Calculations on InTaF8 (P-3c1) with r2SCAN+rVV10 yield a volume of 13.2 Å³ per atom.

Calculations on the (310) surface of TaTcO4 (I41md) with r2SCAN meta-GGA yield a surface energy of 1.46 J/m².

Calculations on Mn2Co4SiAs (I41/amd) with r2SCAN meta-GGA yield a density of 8.23 g/cm³, an energy above competing phases of 24 meV/atom, a cohesive energy of 4.46 eV/atom and a states at Fermi level of 0.24 per eV per atom.

Calculations on a (11-26)-oriented surface of MgHg7Te8 (R3m) with r2SCAN+rVV10 yield a surface energy of 0.33 J/m².

With r2SCAN meta-GGA, we obtain for delafossite AgAlO2 (R-3m) (no spin) a formation energy of -2.18 eV per atom.

Calculations on LuMn2Al4 (I4/mmm) with r2SCAN meta-GGA yield a bulk modulus of 84 GPa.

Calculations on KCoO2 (P1) with r2SCAN meta-GGA yield a largest atomic moment of 2.63 μB, a magnetisation of 0.00 T and a lead of parallel spins over the best other order of -242 meV per magnetic atom.

Calculations on CaCu3SnTc3O12 (P21/m) with r2SCAN+U yield a shear modulus of 99 GPa and a Young's modulus of 258 GPa.

With r2SCAN meta-GGA, we obtain for Zn2HfGeO6 (R3) a formation energy of -2.28 eV per atom.

Calculations on TaSe (P21/m) with r2SCAN+rVV10 yield a density of 10.53 g/cm³, an energy above competing phases of 65 meV/atom, a cohesive energy of 6.21 eV/atom and a states at Fermi level of 0.39 per eV per atom.

With r2SCAN+rVV10, we obtain for Cr2SiBi (P-6m2) a magnetic moment of 0.00 μB per atom.

With r2SCAN meta-GGA, we obtain for BaZrP2 (Pnma) a formation energy of -1.37 eV per atom.

Calculations on Cs2SrCdI6 (I4/m) with r2SCAN+rVV10 yield a shear modulus of 7 GPa and a Young's modulus of 18 GPa.

Calculations on Cu5FeAlRh5O13 (P3m1) with r2SCAN+U yield a formation energy of -1.20 eV per atom.

Calculations on TlInSiF6 (P3m1) with r2SCAN+rVV10 yield a volume of 14.9 Å³ per atom.

With AMSET (on r2SCAN's bands), we obtain for HgZn3Se4 (I-42m) (light: lamp, lifetime: 1, gap: HSE06, bands: semilocal, shift: 0.18) (remark: with an input set by hand) a mobility of electrons in the cell of 462.3 cm²/(V s) and a mobility of holes in the cell of 29.3 cm²/(V s).

With r2SCAN meta-GGA, we obtain for TiSi2N4 (C2/m) a density of 3.26 g/cm³, an energy above competing phases of 105 meV/atom and a cohesive energy of 6.06 eV/atom.

Calculations on FeNb5O14 (C2/m) with r2SCAN meta-GGA yield a formation energy of -2.69 eV per atom.

With G₀W₀@r2SCAN (with r2SCAN's spin-orbit coupling added), we obtain for ZrTaN3 (Ibca) a calculated least direct gap by G0W0 with spin-orbit coupling of 1.98 eV and a calculated excess of the least direct gap over the band gap by G0W0 with spin-orbit coupling of 0.00 eV.

Calculations on BaHf2O5 (Fddd) with r2SCAN meta-GGA yield a calculated band gap of 4.55 eV.

With r2SCAN+U, we obtain for SrMn(CO3)2 (P21/m) a largest atomic moment of 4.28 μB, a magnetisation of 0.00 T and a lead of parallel spins over the best other order of -6 meV per magnetic atom.

Calculations on PmScSiO5 (Pbca) with r2SCAN meta-GGA yield a volume of 12.3 Å³ per atom.

Calculations on Sr4CoFeN4 (P21/m) with r2SCAN meta-GGA yield a calculated least direct gap of 0.33 eV.

Calculations on Ti2Pt3Ag (P4/mmm) with r2SCAN meta-GGA (remark: the magnetic order is undecided) yield a largest atomic moment of 0.72 μB, a magnetisation of 0.00 T, a size of the spin polarisation at Fermi level of 0.00 % and a lead of parallel spins over the best other order of -6 meV per magnetic atom.